Computed values

* gaseous CdCl2, name: cadmium dichloride: r2SCAN-D4//ωB97X-D3(BJ) (remark: not checked against measurements) adiabatic ionization energy 10.88 eV, vertical electron affinity 0.65 eV, adiabatic electron affinity 1.62 eV, anion vertical detachment energy 2.68 eV
* gaseous Mn(CO)5, name: pentacarbonylmanganese: r2SCAN-D4//ωB97X-D3(BJ) adiabatic ionization energy 7.91 eV
* gaseous RuF2(OH), name: difluoro(hydroxo)ruthenium: CCSD(T)//ωB97X-D3(BJ) (remark: not checked against measurements) adiabatic ionization energy 9.75 eV, vertical electron affinity 2.19 eV
* gaseous PtI2, name: platinum diiodide: B2GP-PLYP-D3(BJ)//ωB97X-D3(BJ) (remark: not checked against measurements; the ion may have a lower form) adiabatic ionization energy 9.04 eV
* gaseous ZrCl(OiPr), name: chloro(isopropoxo)zirconium: ωB97M-V//ωB97X-D3(BJ) (remark: not checked against measurements; a ground state's spin is unsure) adiabatic ionization energy 6.25 eV
* gaseous allyl, name: allyl radical: r2SCAN-D4//ωB97X-D3(BJ) adiabatic ionization energy 8.31 eV
* gaseous SCl, name: sulfur monochloride: PBE0-D3(BJ)//ωB97X-D3(BJ) adiabatic ionization energy 9.53 eV
* gaseous CI4, name: tetraiodomethane: B2GP-PLYP-D3(BJ)//ωB97X-D3(BJ) (remark: not checked against measurements) adiabatic ionization energy (the cation is rearranged) 8.86 eV, vertical electron affinity 1.61 eV, adiabatic electron affinity 2.21 eV, anion vertical detachment energy 2.23 eV
* gaseous CF3CH2OCF2: ωB97M-V//ωB97X-D3(BJ) (remark: not checked against measurements) adiabatic ionization energy 7.49 eV
* gaseous CoCl(NH2), name: amidochlorocobalt: CCSD(T)//ωB97X-D3(BJ) (remark: not checked against measurements; a ground state's spin is unsure) adiabatic ionization energy 9.29 eV
* gaseous GaH2Cl, name: chlorodihydridogallium: r2SCAN-D4//ωB97X-D3(BJ) (remark: not checked against measurements) adiabatic ionization energy 10.46 eV, vertical electron affinity 0.37 eV, adiabatic electron affinity 0.84 eV, anion vertical detachment energy 1.79 eV
* gaseous CH3, name: methyl radical: PBE0-D3(BJ)//ωB97X-D3(BJ) adiabatic ionization energy 9.99 eV
* gaseous PtO(OH), name: hydroxooxoplatinum: PBE0-D3(BJ)//ωB97X-D3(BJ) (remark: not checked against measurements; the double hybrid and the other functionals disagree) adiabatic ionization energy 9.89 eV
* gaseous Al(tBu)2, name: bis(tert-butyl)aluminium: CCSD(T)//ωB97X-D3(BJ) adiabatic ionization energy 5.90 eV
* gaseous BBr2(SMe2), name: dibromo(dimethyl sulfide)boron: ωB97M-V//ωB97X-D3(BJ) (remark: not checked against measurements) adiabatic ionization energy 5.58 eV
* gaseous OsOCl, name: chlorooxoosmium: PBE0-D3(BJ)//ωB97X-D3(BJ) (remark: not checked against measurements; a ground state's spin is unsure) adiabatic ionization energy 9.28 eV